First-principles data

Within r2SCAN, an ordered alloy with Si substituting for 1 of 8 N atoms in TiN in Fm-3m, #225 (neutral Ti8N7Si cell of symmetry Fm-3m, in tension along [100], other stresses relaxed) is found to have a true tensile stress (at 1% tensile strain) of 4.53 GPa, a true tensile stress (at 2.5% tensile strain) of 10.4 GPa, a true tensile stress (at 5% tensile strain) of 18.1 GPa, a true tensile stress (at 7.5% tensile strain) of 23.5 GPa, a true tensile stress (at 10% tensile strain) of 27.0 GPa and a true tensile stress (at 12.5% tensile strain) of 28.8 GPa. An O atom (bonded to 2 In and 2 Zn; 2.92 Å from the defect) at an O vacancy holding one H (charge -1; as H on metal; the missing O was bonded to 3 In; nearest metals In at 1.9 Å, In at 2.2 Å, In at 2.2 Å, Zn at 3.5 Å and Zn at 3.5 Å) in amorphous In-Ga-Zn-O (In:Ga:Zn = 3:1:2) was studied in HSE06 on r²SCAN geometries (remark: such values missed their lab check; a learned potential made the glass; it may ionize in a larger cell; metals trap two of the electrons, and in HSE06 such forms are almost never as stable as charge +1; includes a lasting rearrangement of the glass; the sign means little, as η is near 1), where its quadrupole coupling C_Q of ¹⁷O equals 2.33 MHz. Within HSE06, Ta substituting for Zr complexed with Al substituting for Zr (Ta_Zr–Al_Zr) in monoclinic ZrO2 in P2_1/c, #14 (charge +1, spin 1/2, about C1 symmetry, nucleus: Al with 6 O at 1.85 to 2.07 Å, part of the defect, 2.07 Å from the atom with the most spin) (remark: a lower, rearranged state exists) is found to have a net spin on the atom (in its Voronoi cell) of -0.008 electrons, a net s spin on the atom (in its PAW sphere) of -0.002 electrons, a net p spin on the atom (in its PAW sphere) of -0.004 electrons and a net d spin on the atom (in its PAW sphere) of -0.002 electrons. An ordered alloy with Si substituting for 1 of 16 Ge atoms in Ge in Fd-3m, #227 (R3m Ge15Si cell, zero net charge, [111] tensile loading, transverse and shear stresses relaxed) was studied in r2SCAN, where its shortest Ge-Ge distance (among the unstrained crystal's neighbours, at the highest stress) equals 2.49 Å, its longest Ge-Ge distance (among the unstrained crystal's neighbours, at the highest stress) equals 2.88 Å, its shortest Ge-Si distance (among the unstrained crystal's neighbours, at the highest stress) equals 2.45 Å and its longest Ge-Si distance (among the unstrained crystal's neighbours, at the highest stress) equals 2.81 Å.